SrNa2SeS (C2/m, No. 12)
functional: BEEF-vdW
mixing enthalpy with respect to P-3m1 SrNa2S2 and P-3m1 SrNa2Se2: 7.234 meV per atom